{"formula": "ordered Mg0.5Hg0.5S", "sg": "R3m", "case": "[11-20] axis strained uniaxially by -1.6%", "xc": "PET-MAD-S 1.6 (machine-learned potential)", "remark": "without LO-TO splitting", "maximum zone-center phonon frequency (no LO-TO splitting) [cm-1]": 334}